According to HSE06, C on O's site with added H near the interface of amorphous SiO2 on amorphous InGaZnO4 (model 2) (within non-crystalline InGaZnO4, 6.6 Å from interface no. 1) (remark: one site in one model; one charge is only metastable; the glass itself may hold the carrier; the passivant doesn't stay bonded at the defect; a nearby site is lower; a lower state of another sort isn't counted; includes a wider rearrangement of the stack; an unsure charge correction; its depth differs with its charge; this method missed its lab check) has a thermodynamic transition level ε(+7/+5) relative to the valence band maximum of amorphous InGaZnO4 of 3.23 eV.
According to PBEsol, the band of the symmetric C-H stretch of CH3 bonded to C (6 modes per cell) at the reacting site after the step Si-H* + Hf(NEt2)4 → Si-Hf(NEt2)3* + HNEt2 on dimerized Si(100) slab (2×1 reconstruction, one terminal H per dimer atom) (1.2 nm² surface cell) (remark: the product may have lower forms) has a mean bond distance of the stretching bonds of 1.104 angstrom.
According to r2SCAN+rVV10, a monolayer of Al2SeTe2 adopting the α-In2Se3 structure, layer sequence Te–Al–Se–Al–Te from top to bottom (uniform P reversal with clamped lattice, initial state with the 4-coordinated metal below and the 6-coordinated metal above, s the all-atom path length) (remark: not checked against measurements) has a height of the middle anion above the metals' mean at s = 2.04 Å of 0.06 angstrom and a height of the middle anion above the metals' mean at s = 2.29 Å of 0.00 angstrom.
At the ωB97M-V/SMD//B3LYP-D4 level, the second transition state in the aqueous oxidation of the Si-Si bond of SiF-Si at a corner of a ten-atom cage cut from silicon and capped with H, as on a (111) face (a cluster model of silicon) by H2O2 with HCl (3 further explicit waters, etchant at 1 mol/L, its parts already together, multistep oxidation; at this point: Si-O forms, Si-Si breaks, O-O breaks and H transfer) shows a WBI of the Si–Si bond to the leaving group of 0.68, an intrinsic atomic orbital (IAO) charge on the Si center of 0.80 e and an IAO charge on the leaving Si of 0.09 e.
According to ωB97X-D3(BJ), the product complex of the gas-phase protolysis Rh(hfac)(CO)2 + CH3CH(CH3)OH → Rh(CH3CH(CH3)O)(CO)2 + Hhfac (singlet; Hhfac: hexafluoroacetylacetone (enol), hfac: hexafluoroacetylacetonate) has a r_H–O (bond formed during the reaction) of 1.00 angstrom and a MBO(H–O) for the bond formed during the reaction of 0.87.
At the r2SCAN level, an O atom (bonded to 1 In and 3 Zn; 3.37 Å from the defect) at an O vacancy (charge +2; the missing O was bonded to 4 Zn; nearest metals Zn at 1.9 Å, Zn at 2.1 Å, Zn at 2.4 Å, Zn at 2.9 Å and Zn at 2.9 Å) in amorphous In-Zn-O with In:Zn = 1:3 (remark: such values missed their lab check; a learned potential made the glass) shows a ¹⁷O quadrupole coupling constant (C_Q) of -2.93 MHz and a η_Q of 0.81.
According to HSE06, a substitutional calcium impurity at the niobium site (Ca_Nb) in B-niobium pentoxide (space group C2/c, no. 15) (remark: this charge state isn't settled) has a displacement of Ca from the lattice site in charge state -1 of 0.06 angstrom.
At the ωB97M-V//ωB97X-D3(BJ) level, the product complex of the gas-phase protolysis Hf(N(CH3)2)3Cp + HCl → Hf(N(CH3)2)2CpCl + HN(CH3)2 (singlet) (remark: not checked against measurements) shows an enthalpy change from the free reactants at 298 K of -158.6 kJ/mol.
At the DD-r2SCAN level, P on O's site in wurtzite ZnO (space group P63mc) (net spin 0 μB at charge +1 and 1 μB at charge 0) (remark: one charge is never the lowest (negative U); a lower electronic state was found; one vibration describes it poorly; from an extrapolated curve; such barriers missed their lab check, and real ones can be far lower) shows a classical barrier for electron capture at charge state +1 (configuration-coordinate diagram) of 0.30 eV.
According to ωB97X-D3(BJ), the gas-phase oxidative addition of SiH2Cl2 to CuCl to form Cu(SiH2Cl)Cl2 (remark: a species has a lower, rearranged form; an atom bridges the metal and another atom in the product; the path may end in a higher isomer of the product; a species is a high-lying triplet, not what would really form) has a Si···Cl distance for the cleaved bond in the product of 4.32 angstrom, a MBO(Si···Cl) for the cleaved bond in the product of 0.00 and a Mayer's bond order for the new copper-silicon bond in the reaction product of 0.30.
At the r2SCAN level, an O atom (bonded to 4 In; 3.98 Å from the defect) (the lower in coupling of 2 such) at interstitial H (charge +1; as a hydroxyl; nearest metals In at 2.6 Å, In at 2.6 Å, In at 2.6 Å, In at 2.8 Å and In at 3.2 Å) in amorphous In-Ga-O with In:Ga = 3:1 (remark: such values missed their lab check; a learned potential made the glass; includes a lasting rearrangement of the glass) shows a ¹⁷O quadrupole coupling constant (C_Q) of -2.35 MHz and a η_Q of 0.20.
At the r2SCAN+rVV10 level, a C atom (in a molecule with no bond to the surface; bonded to H, 2 C and Hf; one of 5 alike) of intact adsorbed HfCp(NMe2)3 on SiO2(101) (α-cristobalite, OSiMe3: 2.4 nm⁻², OH: 2.4 nm⁻²) (adsorbed at a surface density of 0.61 × 10¹⁴ per cm²) (remark: one of several forms of this termination) shows a carbon–hydrogen bond length of 1.08 angstrom, a min. C-C bond distance of 1.41 angstrom, a largest bond length d(C–C) of 1.42 angstrom, a carbon–hafnium bond length of 2.51 angstrom and a z coordinate relative to the highest non-hydrogen atom of the slab without adsorbate of 1.7 angstrom.
According to r2SCAN+rVV10//rev-vdW-DF2, breaking of the H–O bond of surface-bound OH, giving H* and O*, on Rh(111) predosed to 9.9 O per nm² (supercell area of 1.01 nm²) (remark: not checked against measurements; the layer rearranges into a higher form than its reference, and a lower one may exist; the search may have missed a lower arrangement of the layer; the slab's lower magnetic state isn't used) has a surface reaction energy ΔE, each adsorbate in its own cell of 0.48 eV.
At the r2SCAN with HSE06 band edges level, an interstitial carbon atom (C_i) in GaAl3P4 (space group P-43m, no. 215) (chemically ordered alloy, growth conditions giving the lowest formation energy, Δμ(C) = 0 eV with respect to elemental C) (remark: a lower state may be missing; the defect may not keep this charge in a larger cell; an unsure finite-size correction; not checked against measurements) shows a defect formation energy at the valence band maximum (q = +4) of 4.11 eV.
At the HSE06 ΔSCF on r2SCAN geometries level, an O atom (neighbours Ga at 1.97 Å (which has 4 O), Zn at 2.00 Å (5 O), Ga at 2.04 Å (5 O), In at 2.16 Å (6 O); H at 2.25 Å; 2.25 Å from the defect) at interstitial H (charge -1; as H on metal; nearest metals Ga at 1.6 Å, Ga at 1.8 Å, Zn at 2.8 Å, Ga at 3.1 Å and In at 3.2 Å) in amorphous In-Ga-Zn oxide (In:Ga:Zn = 1:4:1) (remark: not checked against measurements; a learned potential made the glass; usually not the lowest form at this charge; without the cell's charged background, about 0.2 eV higher per unit of positive charge) shows an O 1s binding energy relative to the average for oxygen in the defect-free film of -0.34 eV.
At the LAK on r2SCAN geometries level, a Ga atom (bonded to 5 O at 1.82 to 2.01 Å) in amorphous In-Ga-O with In:Ga = 1:5 (no defects, quench #5) (remark: such values missed their lab check; a learned potential made the glass) shows a ⁷¹Ga quadrupolar coupling constant C_Q of 20.7 MHz.
According to optB86b-vdW on r2SCAN geometries, indium diffusing by the vacancy mechanism in ruthenium aluminide (space group Pm-3m, no. 221) (substituting for Al, as a complex with a vacant Al site) (remark: not checked against measurements; a structure wasn't relaxed in its final electronic state; the vacancy wasn't relaxed in its final electronic state; in the lowest pair an atom of Ru has filled the Al vacancy and left its own site empty) has a vacancy–solute binding energy, positive for attraction of 0.44 eV.
According to DD-PBE0 + transition-state theory with r2SCAN prefactors, an O vacancy in amorphous In-Ga-Zn oxide (In:Ga:Zn = 3:1:1) (mean over sites) (remark: a learned potential made the glass; not checked against measurements; only 14 of 32 sites gave a value; in r2SCAN it would probably ionise first at most sites; a larger cell would probably lower r2SCAN's barrier at most sites) has a log10 k_hop(100 °C) in s⁻¹, minimum-E_m vacancy jump, vacancy charge 0 of -9.3, a log10 k_hop(250 °C) in s⁻¹, minimum-E_m vacancy jump, vacancy charge 0 of -2.7 and a log10 k_hop(400 °C) in s⁻¹, minimum-E_m vacancy jump, vacancy charge 0 of 0.9.
According to HISS, the vacancy-carbon pair (V_As–C_As) in gallium arsenide (overall spin moment 1 μB when the defect charge is +1, 0 μB when it is 0) (remark: one charge is never the lowest (negative U)) has a mass-weighted displacement ΔQ between charge states +1 and 0 of 9.25 amu^½ Å and a largest atomic displacement between the +1 and 0 charge states of 0.82 angstrom.
According to HSE06 on r2SCAN+rVV10 geometries, Mg-Mo co-doped Pbcn HfO2 (3.12 cat.% Mg, 3.12 cat.% Mo) (stress-free, Hf30MgMoO64 SQS supercell, one configuration) (remark: not checked against measurements) has a highest occupied electronic level measured from that of the polar Pca2_1 structure, with energies lined up at the anions of -0.33 eV and a lowest unoccupied level relative to that of the polar Pca21 phase, aligned at the anions of 0.23 eV.
At the HSE06 level, interstitial-type O defect near the boundary of non-crystalline La2O3 on non-crystalline SiO2 (site 2.7 Å deep on the a-La2O3 side of interface 1, coordination 2 La + 1 O for q = 0, 3 La + 1 Si for q = -2) (remark: one site in one model; includes a wider rearrangement of the stack; the defect moves or rebonds away from this site; not converged with the cell's size; this method missed its lab check) shows a thermodynamic transition level ε(0/-2) relative to the valence band maximum of amorphous La2O3 of 1.57 eV, a trap depth below the conduction band of amorphous La2O3, 0/-2 transition of 3.16 eV, a thermodynamic transition level ε(0/-2) relative to the valence band maximum of amorphous SiO2 of 3.66 eV and a trap depth below the conduction band of amorphous SiO2, 0/-2 transition of 3.81 eV.
According to r2SCAN+rVV10, a tetragonal P4mm KNbO3(001) ferroelectric capacitor with Rh(001) electrodes under short-circuit boundary conditions (monodomain ferroelectric of 16 cation planes, NbO2 facing the bottom electrode and KO the top, fcc Rh epitaxially strained to it, atomically sharp interfaces, up-polarized after the down state reversed spontaneously) (remark: the same calculation in HSE06 missed its lab check; a band edge is near the Fermi level in r2SCAN+rVV10, so carriers may spill into the film) has an electron barrier Φ_e at the interface with negative bound polarization charge of 0.21 eV, an n-type SBH (polarization into the interface) of 0.12 eV, a Schottky barrier for holes Φ_Bp (P away from the contact) of 1.77 eV and a Schottky barrier for holes Φ_Bp (P toward the contact) of 1.86 eV.
According to ωB97X-D3(BJ), the reactant complex of the gas-phase abstraction Rh(Me-amd)(CO)2 + O → Rh(CH3NC(CH2)NCH3)(CO)2 + OH (triplet; Me-amd: N,N'-dimethylacetamidinate) has a C–H distance (bond broken in the reaction) of 1.10 angstrom, a carbon-hydrogen bond order from Mayer analysis for the bond that the reaction breaks of 0.93, a r_O–H (bond formed during the reaction) of 3.25 angstrom and a MBO(O–H) for the bond formed during the reaction of 0.00.
According to r2SCAN-D4/SMD//B3LYP-D4 with no outer waters, the ligand exchange reaction [Ce(H2O)8]³⁺ + NO3⁻ → [Ce(NO3)(H2O)7]²⁺ + H2O in water (ligand, in any protonation state: nitrate) (remark: the same calculation in ωB97M-V/SMD missed its lab check; the method's mean absolute error on like measurements is 10.1 log units; Ce's f orbital was held fixed, which can move it by several kJ/mol) has a decadic logarithm of the complexation constant at 25 °C of 4.0.
According to r2SCAN, an In atom (bonded to 6 O; 2.92 Å from the defect) at interstitial H (charge +1; as a hydroxyl; nearest metals Ga at 2.3 Å, In at 2.6 Å, In at 2.7 Å, In at 2.9 Å and In at 2.9 Å) in amorphous In-Ga-Zn-O (In:Ga:Zn = 2:3:1) (remark: such values missed their lab check, which had only other elements; a learned potential made the glass) has a ¹¹⁵In NQCC (C_Q) of -207 MHz and a η_Q of 0.48.
At the r2SCAN+rVV10 level, α-MoO3(010) following HBr adsorption on the bare surface to θ = 5.4 nm⁻² (1.29 nm² supercell) (remark: a rebuilt layer, which a real surface needn't reach; the slab may be too thin) shows a vacuum level offset between the modified and unmodified surfaces (modified minus unmodified), referenced to the bulk-like region of the slab of -0.56 eV.
According to r2SCAN, Na on Rh's site in RhSi (space group Pnma) (rich limits set by the pure elements or spontaneous vacancies, ignoring other compounds) (remark: not checked against measurements) has a defect formation energy of dissolved Na, Rh-rich chemical potentials, bulk Na reference of 3.65 eV and a defect formation energy of dissolved Na, Si-rich chemical potentials, bulk Na reference of 1.96 eV.
At the HSE06-D3(BJ)//r2SCAN+rVV10 level, the etch step (*Ge)2(*GeH)Si(OH) + H2O(g) + H2O(g) → (*Ge)2Si(OH)2 + *GeH2 + H2O(g) (H2O breaking the Si-Ge dimer bond, with a second H2O as the proton's relay) on Si0.5Ge0.5(100), with OH on each dimer's Si and H on its Ge, on alternate sides of the row (at the Si that starts bonded to O at 1.66, Ge at 2.39, Ge at 2.39 and Ge at 2.46 Å, whose 2.46 Å bond breaks, 1.22 nm² cell) (remark: not checked against measurements; one random arrangement of the alloy) shows an energy of co-adsorption of both molecules prior to reaction (exothermic negative) of -1.26 eV, an E_rxn (non-interacting products minus non-interacting reactants) of -0.86 eV, an overall reaction energy at the best site identified (reactants and products both separated) of -0.92 eV, a reaction energy from separated reactants to adsorbed products of -1.18 eV and a desorption energy E_des of the volatile product of 0.31 eV.
According to DD-r2SCAN, Sb on Zn's site in ZnTe (space group F-43m) (net spin 1 μB at charge 0 and 0 μB at charge -1) has a (0/-1) charge transition level above the VBM of 1.74 eV and a (0/-1) charge transition level below the CBM of 0.75 eV.
At the r2SCAN level, a Zn atom (neighbours O at 1.89, 1.94 and 1.98 Å; nearest metal Zn at 2.65 Å; 1.91 Å from the defect) at an O vacancy holding one H (charge 0; as H on metal; the missing O was bonded to 4 Zn; nearest metals Zn at 1.9 Å, Zn at 2.0 Å, Zn at 2.1 Å, Zn at 2.4 Å and Zn at 3.6 Å) in amorphous Ga-Zn-O with Ga:Zn = 1:5 (remark: a learned potential made the glass; this form is never the stable one in HSE06) shows a N_s↑ − N_s↓ in the atom's PAW sphere of 0.038 electrons, a p-projected spin density integrated over the atomic PAW sphere of 0.048 electrons and a net spin of d character in the atom's projector augmented-wave sphere of 0.015 electrons.
According to r2SCAN molecular dynamics, one impact of a neutral 25 eV Cl atom on fluorinated m-HfO2(-111) (18.3 F/nm²) (0° off-normal, 0 K slab, initial line of flight 1.14 Å from F (1.0 Å above z = 0) and 1.30 Å from Hf (0.5 Å below), depth z positive into the slab from the outermost host atom) (remark: one trajectory, not a mean) has a projectile nearest-neighbour distance after 35.4 fs of 1.89 angstrom, a projectile nearest-neighbour distance after 41.6 fs of 1.96 angstrom, a projectile nearest-neighbour distance after 74.3 fs of 2.31 angstrom, a projectile nearest-neighbour distance after 106.4 fs of 2.46 angstrom, a projectile nearest-neighbour distance after 152.2 fs of 3.12 angstrom and a projectile nearest-neighbour distance after 211.3 fs of 3.04 angstrom.
According to transition-state theory on r2SCAN+rVV10, the reaction Al-O + HF → Al-F + H-O of one molecule with one Al-O bond in MgAl2O4 with an amorphous structure (one site chosen for a low-lying TS, bond length 1.76 Å, attacked Al neighbors: 4 O, leaving O neighbors: 2 Al + 1 Mg, angles to the bond: 109°, 151°) (remark: not checked against measurements; a learned potential made the glass; other bonds change too; may be several orders of magnitude too high; the search is unsure in glasses with a metal; rough, as the saddle's unstable mode wasn't resolved; the attacked bond doesn't fully break; a higher saddle may lie on the way; no tunnelling or back reaction) has a log10 per-bond rate (s⁻¹, equilibrated with 1 bar of gas, 25 °C) of 10.6.